First-principles data

Formula  Functional  Nearest-neighbour distance to Au at the preferred adsorption site [angstrom]  h_ad at the global-minimum site (zero at the clean surface's outermost atom) [angstrom]  q_Bader at the most stable adsorption site [e]  Adatom local spin magnetic moment, magnitude, by Hirshfeld analysis at the energetically most favourable site [Bohr magnetons]
single Pb adatom on the Au(100) surface  r²SCAN+rVV10  2.83  1.88  0.66  0.00